Computed values

(010)-oriented Cl3 Cs1 K2 surface in Immm, d<sub>slab</sub> = 13.1 Å; vdW-DF-C09; conduction band minimum below the vacuum level 0.61 eV
(110)-oriented Ag1 Y3 Zn2 surface in P4/mmm, d<sub>slab</sub> = 5.0 Å; DFT-r2SCAN; average distance from each atom to its closest neighbor 2.949 angstrom; film thickness t from the outermost nuclear positions 3.058 angstrom; separation of the closest pair of atoms 2.922 angstrom
Sn3Ge13 in Cm, Ga substituting for Sn (site 1 of 3), 1 in 6; DFT-HSE06; calculated gap between the highest occupied and lowest unoccupied levels 0.000 eV
Ge6 Ta1 V2 in C222, Hf<sub>V</sub>, on 1 of 8 sublattice sites; r2SCAN+rVV10; substitution energy -0.77 eV